Calculated properties

| Formula | Space group | Case | Theory | Remark | Formation energy [eV] |
|---|---|---|---|---|---|
| In6P5Sb | #1 | neutral In-site vacancy (site 6 of 6), vs. pure elements, 36 atoms/cell | SevenNet-l3i5 (machine-learned potential) | - | 2.65 |
| IrPd2NiGe2 | P-4m2 | neutral Ir-on-Ni antisite, 24-atom cell, from the pure elements | MACE-MPA-0 (machine-learned potential) | - | 0.89 |
| TiMoN2 | #156 | neutral N-site vacancy (site 2 of 4), vs. pure elements, 32 atoms/cell | PET-OMat-S (machine-learned potential) | - | 1.38 |
| Li3Co2VO6 | C2/m | neutral Li vacancy (site 1 of 2), 24-atom cell, from the pure elements | DFT (PBEsol) | - | 2.16 |
| TiSnS3Se | #156 | neutral Ti antisite on the Sn site, vs. pure elements, 24 atoms/cell | PET-OMAD-S+D3(BJ) (machine-learned potential) | - | -2.22 |
| NbPS | #71 | neutral P-site vacancy, vs. pure elements, 30 atoms/cell | DFT (PBEsol) | - | 1.68 |
| zirconium titanate (ZrTiO4) | #11 | neutral O-site vacancy (site 3 of 4), vs. pure elements, 24 atoms/cell | DFT (PBE) | doubtful: it includes the strain energy of another functional's geometry | 5.04 |
| Ni2Al5 | #194 | neutral interstitial C atom, aluminum-rich, 28 atoms/cell | rSCAN | doubtful: it includes the strain energy of another functional's geometry | 1.45 |